the reaction N2H4* → 2 NH2* on Rh(111) precovered with 9.9 CO per nm² (1.01 nm² cell) was studied in harmonic transition-state theory on RPBE//rev-vdW-DF2, where its log₁₀ of the forward rate constant kf (s⁻¹) at 200 °C equals 2.3, its log₁₀ of the forward rate constant kf (s⁻¹) at 300 °C equals 4.3, its log₁₀ of the forward rate constant kf (s⁻¹) at 400 °C equals 5.8 and its log10 of the reverse rate constant in s⁻¹ at 300 °C, per site at unit coverages equals 1.7.
H2O* + Cl* ⟶ HCl* + OH* on the Al-terminated (110) slab of ZrAl3 in the D0₂₃ structure was studied in harmonic transition-state theory on optB88-vdW//rev-vdW-DF2 (remark: the same calculation in rev-vdW-DF2 missed its lab check on barriers), where its common logarithm of the rate constant of the forward reaction in s⁻¹ per site, at 200 °C and unit coverages equals 5.9, its common logarithm of the rate constant of the forward reaction in s⁻¹ per site, at 300 °C and unit coverages equals 7.0, its common logarithm of the rate constant of the forward reaction in s⁻¹ per site, at 400 °C and unit coverages equals 7.7 and its log10 of the reverse rate constant in s⁻¹ at 300 °C, per site at unit coverages equals 9.4.
*RuOF4 → *RuF4 + *O on Ru(0001) predosed with oxygen to 9.8 atoms nm⁻² (slab area 1.02 × 10⁻¹⁴ cm² per cell) was studied in harmonic transition-state theory on r2SCAN+rVV10//rev-vdW-DF2 (remark: the same calculation in rev-vdW-DF2 missed its lab check on clean surfaces' barriers; the layer rearranges into a higher form than its reference, and a lower one may exist; may be too fast, as any rise to the separated fragments isn't counted), where its log₁₀ of the forward rate constant kf (s⁻¹) at 200 °C equals 9.1, its log₁₀ of the forward rate constant kf (s⁻¹) at 300 °C equals 9.7 and its log₁₀ of the forward rate constant kf (s⁻¹) at 400 °C equals 10.2.
Within harmonic transition-state theory on optB88-vdW//rev-vdW-DF2, the reaction Hf(MeCp)2(CH3)* → Hf(MeCp)2* + CH3* on Hf/N-terminated HfN(100) (remark: the same calculation in rev-vdW-DF2 missed its lab check on barriers) is found to have a log₁₀ of the forward rate constant kf (s⁻¹) at 200 °C of 7.9, a log₁₀ of the forward rate constant kf (s⁻¹) at 300 °C of 8.8, a log₁₀ of the forward rate constant kf (s⁻¹) at 400 °C of 9.5 and a log10 of the reverse rate constant in s⁻¹ at 300 °C, per site at unit coverages of 5.7.
Within harmonic transition-state theory on r2SCAN+rVV10//rev-vdW-DF2, the reaction Mo(N(CH3)2)* → Mo(CH3NCH2)* + H* on Mo/Si-terminated tetragonal MoSi2(110) (remark: the same calculation in rev-vdW-DF2 missed its lab check on barriers; the barrier may be too low, as DFT didn't follow the whole path) is found to have a log₁₀ of the forward rate constant kf (s⁻¹) at 200 °C of 7.7, a log₁₀ of the forward rate constant kf (s⁻¹) at 300 °C of 8.6, a log₁₀ of the forward rate constant kf (s⁻¹) at 400 °C of 9.2 and a log10 of the reverse rate constant in s⁻¹ at 300 °C, per site at unit coverages of 11.1.
Within harmonic transition-state theory on r2SCAN+rVV10//rev-vdW-DF2, the reaction Cu(acac)* → Cu* + acac* on Al/Cu-terminated θ-CuAl2(101) (acac: acetylacetonate) (remark: the same calculation in rev-vdW-DF2 missed its lab check on barriers; the surface itself rearranges; no saddle, as the path falls straight to the products) is found to have a log₁₀ of the forward rate constant kf (s⁻¹) at 200 °C of 13.0, a log₁₀ of the forward rate constant kf (s⁻¹) at 300 °C of 13.1, a log₁₀ of the forward rate constant kf (s⁻¹) at 400 °C of 13.0 and a log10 of the reverse rate constant in s⁻¹ at 300 °C, per site at unit coverages of 11.3.
H transfer from adsorbed CH3CH2CH2CH2 to the Si/Ti-terminated C54-TiSi2(131) surface (unit cell with a < b < c) to give CH3CH2CH2CH* and H* was studied in harmonic transition-state theory on rev-vdW-DF2 (remark: this method missed its lab check on barriers), where its log₁₀ of the forward rate constant kf (s⁻¹) at 200 °C equals 6.4, its log₁₀ of the forward rate constant kf (s⁻¹) at 300 °C equals 7.6, its log₁₀ of the forward rate constant kf (s⁻¹) at 400 °C equals 8.4 and its log10 of the reverse rate constant in s⁻¹ at 300 °C, per site at unit coverages equals 5.7.
the dissociation of adsorbed NH into adsorbed H and N on NH-covered Ir(211) (precoverage 9.1 nm⁻²) (slab area 1.09 × 10⁻¹⁴ cm² per cell) was studied in harmonic transition-state theory on RPBE//rev-vdW-DF2 (remark: the barrier may be too high, as the path starts above the reactants' lowest state; the layer rearranges into a higher form than its reference, and a lower one may exist), where its log₁₀ of the forward rate constant kf (s⁻¹) at 200 °C equals 1.3, its log₁₀ of the forward rate constant kf (s⁻¹) at 300 °C equals 3.5 and its log₁₀ of the forward rate constant kf (s⁻¹) at 400 °C equals 5.0.
Within harmonic transition-state theory on optB88-vdW//rev-vdW-DF2, the reaction Ni(CH2CHCH2)(Cp)* → Ni(CH2CHCH2)* + (Cp)* on Al/Ni-terminated NiAl(110) precovered with 2.1 CH3CH(CH2)CH3 per nm² (slab area 0.94 × 10⁻¹⁴ cm² per cell) (remark: the same calculation in rev-vdW-DF2 missed its lab check on clean surfaces' barriers; DFT didn't follow the whole path; may be too fast, as any rise to the separated fragments isn't counted) is found to have a log₁₀ of the forward rate constant kf (s⁻¹) at 200 °C of 4.1, a log₁₀ of the forward rate constant kf (s⁻¹) at 300 °C of 5.6, a log₁₀ of the forward rate constant kf (s⁻¹) at 400 °C of 6.7 and a decadic logarithm of the reactive sticking coefficient at 300 °C in the absence of blocking by the layer of -4.1.
the surface reaction AlI3(ads) → AlI2(ads) + I(ads) on Al/Sc-terminated Al3Sc(111) initially covered with 7.7 Br adatoms per nm² (slab area 1.16 × 10⁻¹⁴ cm² per cell) was studied in harmonic transition-state theory on rev-vdW-DF2 (remark: this method missed its lab check on clean surfaces' barriers; may be too fast, as any rise to the separated fragments isn't counted), where its log₁₀ of the forward rate constant kf (s⁻¹) at 200 °C equals -3.9, its log₁₀ of the forward rate constant kf (s⁻¹) at 300 °C equals -1.1, its log₁₀ of the forward rate constant kf (s⁻¹) at 400 °C equals 0.9 and its decadic logarithm of the reactive sticking coefficient at 300 °C in the absence of blocking by the layer equals -12.7.
the reaction Mo(CH2CHCH2)Cp(CO)2* → Mo(CH2CHCH2)(CO)2* + (Cp)* on Mo(110) precovered with 9.1 NH per nm² (slab area 1.75 × 10⁻¹⁴ cm² per cell) was studied in harmonic transition-state theory on RPBE//rev-vdW-DF2 (remark: the layer has a lower arrangement that the search missed; the layer rearranges into a higher form than its reference, and a lower one may exist; a lower path may have been missed; may be too fast, as any rise to the separated fragments isn't counted; DFT didn't follow the whole path; the reactant is unbound in this method, so this means little), where its log₁₀ of the forward rate constant kf (s⁻¹) at 200 °C equals -12.2, its log₁₀ of the forward rate constant kf (s⁻¹) at 300 °C equals -7.6 and its log₁₀ of the forward rate constant kf (s⁻¹) at 400 °C equals -4.3.
Within harmonic transition-state theory on RPBE//rev-vdW-DF2, the reaction MoCp2* + H* → Mo(Cp)* + CpH* on Si-terminated Mo3Si(110) (remark: an adsorbate's ring lies on the surface, and has nearly left its metal; the saddle is only one stage's, and another may be higher; DFT didn't follow the whole path) is found to have a common logarithm of the rate constant of the forward reaction in s⁻¹ per site, at 200 °C and unit coverages of 10.2, a common logarithm of the rate constant of the forward reaction in s⁻¹ per site, at 300 °C and unit coverages of 10.8 and a common logarithm of the rate constant of the forward reaction in s⁻¹ per site, at 400 °C and unit coverages of 11.2.
Within harmonic transition-state theory on RPBE//rev-vdW-DF2, the reaction NiCp(NO)* → Ni(NO)* + (Cp)* on Ni-terminated δ-Ni2Si(100) (axes b < a < c) precovered with 13.4 Si per nm² (slab area 1.05 × 10⁻¹⁴ cm² per cell) (remark: an adsorbed state may be short-lived; the barrier may be too high, as the path starts above the reactants' lowest state; the surface itself rearranges; DFT didn't follow the whole path; may be too fast, as any rise to the separated fragments isn't counted) is found to have a log₁₀ of the forward rate constant kf (s⁻¹) at 200 °C of -0.1, a log₁₀ of the forward rate constant kf (s⁻¹) at 300 °C of 2.2 and a log₁₀ of the forward rate constant kf (s⁻¹) at 400 °C of 3.9.
Within harmonic transition-state theory on optB88-vdW//rev-vdW-DF2, the reaction Ru(chd)(CO)3* → Ru(CO)3* + chd* on Al-terminated RuAl(100) precovered with 16.1 H per nm² (1.61 nm² cell, chd: 1,3-cyclohexadiene) (remark: the same calculation in rev-vdW-DF2 missed its lab check on clean surfaces' barriers; a lower path may have been missed; only an estimate, as no saddle converged; may be too fast, as any rise to the separated fragments isn't counted) is found to have a log₁₀ of the forward rate constant kf (s⁻¹) at 200 °C of 2.4, a log₁₀ of the forward rate constant kf (s⁻¹) at 300 °C of 4.6, a log₁₀ of the forward rate constant kf (s⁻¹) at 400 °C of 6.1 and a decadic logarithm of the reactive sticking coefficient at 300 °C in the absence of blocking by the layer of 0.0.
Within harmonic transition-state theory on r2SCAN+rVV10//rev-vdW-DF2, the reaction SiH3CH3* → CH3* + SiH3* on Si-terminated CoSi2(111) precovered with 5.4 CH3 per nm² (slab area 1.12 × 10⁻¹⁴ cm² per cell) (remark: the same calculation in rev-vdW-DF2 missed its lab check on clean surfaces' barriers; the surface itself rearranges) is found to have a log₁₀ of the forward rate constant kf (s⁻¹) at 200 °C of -9.0, a log₁₀ of the forward rate constant kf (s⁻¹) at 300 °C of -5.5, a log₁₀ of the forward rate constant kf (s⁻¹) at 400 °C of -3.1 and a decadic logarithm of the reactive sticking coefficient at 300 °C in the absence of blocking by the layer of -18.0.
surface decomposition of CH3CCHC* to CH2CCHC* + H* on the Al termination of Ni2Al3(10-11) was studied in harmonic transition-state theory on RPBE//rev-vdW-DF2, where its log₁₀ of the forward rate constant kf (s⁻¹) at 200 °C equals 0.3, its log₁₀ of the forward rate constant kf (s⁻¹) at 300 °C equals 2.4, its log₁₀ of the forward rate constant kf (s⁻¹) at 400 °C equals 3.9 and its log10 of the reverse rate constant in s⁻¹ at 300 °C, per site at unit coverages equals 4.9.
Within harmonic transition-state theory on RPBE//rev-vdW-DF2, the reaction Ti(N(CH3)2)2(NH3)(Cp)* → Ti(N(CH3)2)(NH3)(Cp)* + N(CH3)2* on N/Ti-terminated TiN(100) (remark: the barrier may be too low, as DFT didn't follow the whole path) is found to have a log₁₀ of the forward rate constant kf (s⁻¹) at 200 °C of 3.8, a log₁₀ of the forward rate constant kf (s⁻¹) at 300 °C of 5.2, a log₁₀ of the forward rate constant kf (s⁻¹) at 400 °C of 6.2 and a log10 of the reverse rate constant in s⁻¹ at 300 °C, per site at unit coverages of 1.2.
SiI3OCH3(ads) → SiI2OCH3(ads) + I(ads) on HfSi(210) (Si termination, b < c < a setting) was studied in harmonic transition-state theory on rev-vdW-DF2 (remark: this method missed its lab check on barriers; an adsorbate has partly split; it probably has a faster way to split), where its log₁₀ of the forward rate constant kf (s⁻¹) at 200 °C equals 11.7, its log₁₀ of the forward rate constant kf (s⁻¹) at 300 °C equals 11.8 and its log₁₀ of the forward rate constant kf (s⁻¹) at 400 °C equals 11.9.
Within harmonic transition-state theory on rev-vdW-DF2, the elementary step Al(CH3)ClI* → AlClI* + CH3* over Al/Cu-terminated η2-CuAl(001) with lattice axes ordered b < c < a (remark: this method missed its lab check on barriers; no saddle was found on the path) is found to have a log₁₀ of the forward rate constant kf (s⁻¹) at 200 °C of 7.6, a log₁₀ of the forward rate constant kf (s⁻¹) at 300 °C of 8.7, a log₁₀ of the forward rate constant kf (s⁻¹) at 400 °C of 9.5, a log10 of the reverse rate constant in s⁻¹ at 300 °C, per site at unit coverages of 10.3 and a log10 of the reactive uptake coefficient per gas-surface collision at T = 300 °C of 0.0.
the reaction H2* → 2 H* on Al-terminated Al3Ti(110) precovered with 21.4 H per nm² (slab area 1.4 × 10⁻¹⁴ cm² per cell) was studied in harmonic transition-state theory on optB88-vdW//rev-vdW-DF2 (remark: the same calculation in rev-vdW-DF2 missed its lab check on clean surfaces' barriers; the barrier may be too high, as the path starts above the reactants' lowest state; the layer rearranges into a higher form than its reference, and a lower one may exist; DFT didn't follow the whole path), where its log₁₀ of the forward rate constant kf (s⁻¹) at 200 °C equals -6.1, its log₁₀ of the forward rate constant kf (s⁻¹) at 300 °C equals -3.3, its log₁₀ of the forward rate constant kf (s⁻¹) at 400 °C equals -1.3 and its decadic logarithm of the reactive sticking coefficient at 300 °C in the absence of blocking by the layer equals -15.5.